* conversion of the ring species cyclo[CCH2CHCHCCH2CHCH]* to cyclo[CCH2CHCHCCHCHCH]* with release of H* onto Rh(100): rev-vdW-DF2 C-H separation at the saddle point for the dissociating bond 1.57 Å, magnitude of the imaginary frequency at the transition state in the rigid-slab approximation 748 cm-1, Bader charge on the adsorbate in the transition state (net) -0.46 e, zero-point energy contribution to the forward activation barrier -0.16 eV